DFT results

rubidium actinium tantalum oxide Rb3Ac2Ta3O12 [R3] / DFT-r2SCAN / crystallographic density Dx: 7.84 g/cm³ / decomposition energy ΔEd (compound minus competing phases): 67 meV/atom / atomization energy per atom: 6.38 eV per atom
Cr2C (dichromium carbide) [Pnnm] / DFT-PBE / crystallographic density Dx: 6.56 g/cm³ / decomposition energy ΔEd (compound minus competing phases): -3 meV/atom / atomization energy per atom: 5.48 eV per atom / Fermi-level density of states: 0.92 per eV per atom